[PBEsol on HSE06 geometries] wurtzite GaN [P63mc], Li on Ga's site next to Mg on Ga's site, charge -1, spin 1, about Cs symmetry: spin population summed over all Ga atoms = 0.01 electrons, spin population summed over all Li atoms = 0.05 electrons, spin population summed over all Mg atoms = 0.01 electrons, spin population summed over all N atoms = 1.94 electrons